DFT results

Fe4PtMn4 (I4/mmm)
functional: mBEEF
remark: doubtful: it includes the strain energy of another functional's geometry
ΔHf: 0.06 eV/atom

BaPb2Hf3O9 (Cmmm)
functional: PBEsol
ΔHf: -2.90 eV/atom

CdSiAsP (I212121)
functional: r2SCAN
ΔHf: -0.24 eV/atom

HgGeS (Cmcm)
functional: TM
remark: doubtful: it includes the strain energy of another functional's geometry
ΔHf: -0.09 eV/atom

K4NiPdS4 (C2/m)
functional: MACE-MPA-0 (machine-learned potential)
ΔHf: -0.90 eV/atom

V3PtB4 (Pmmm)
functional: PET-OMAD-S (machine-learned potential)
ΔHf: -0.75 eV/atom

Ta5Sn (Cmmm)
functional: r2SCAN
ΔHf: -0.04 eV/atom

TaNbWS6 (Cm)
functional: PET-MAD-S 1.6 (machine-learned potential)
remark: doubtful: it includes the strain energy of another functional's geometry
ΔHf: -1.06 eV/atom

MnAu4CuGa2 (P4/mmm)
functional: SCAN
remark: not the ground state; doubtful: it includes the strain energy of another functional's geometry
ΔHf: -0.21 eV/atom

La4Y2C3Se3 (C2/m)
functional: HSE06
ΔHf: -1.22 eV/atom

TaAu3 (Fm-3m)
functional: RPA@r²SCAN
ΔHf: 0.04 eV/atom

α-Mg2P2O7 (P21/c)
functional: MACE-MPA-0 (machine-learned potential)
ΔHf: -2.72 eV/atom

KBaHgBi (F-43m)
functional: TPSS
ΔHf: -0.65 eV/atom

AgAuGa2Se8 (P-1)
functional: MACE-MPA-0 (machine-learned potential)
ΔHf: -0.15 eV/atom

Ta8BP3 (P422)
functional: PBEsol
ΔHf: -0.67 eV/atom

CdSnS2 (Amm2)
functional: MACE-MPA-0 (machine-learned potential)
remark: doubtful: it includes the strain energy of another functional's geometry
ΔHf: -0.37 eV/atom

YAg2Sb (P63/mmc)
functional: MS0
ΔHf: -0.54 eV/atom

Pb4GeTe5 (I4)
functional: optB88-vdW
remark: doubtful: it includes the strain energy of another functional's geometry
ΔHf: -0.35 eV/atom

InNbF8 (Amm2)
functional: r²SCAN+D3(BJ)
ΔHf: -3.08 eV/atom

BaTa4O6 (P4/mmm)
functional: revTPSS
remark: doubtful: it includes the strain energy of another functional's geometry
ΔHf: -2.45 eV/atom

MgZn3SeSTe2 (Cm)
functional: BLYP
remark: doubtful: it includes the strain energy of another functional's geometry
ΔHf: -0.76 eV/atom

Ti3MoC4 (I4/mmm)
functional: r2SCAN
ΔHf: -0.84 eV/atom

C4H4I2HgN2 (C2/c)
functional: MS-PBEl
remark: doubtful: it includes the strain energy of another functional's geometry
ΔHf: 0.02 eV/atom

MgVRh2 (Fm-3m)
functional: r2SCAN
ΔHf: -0.47 eV/atom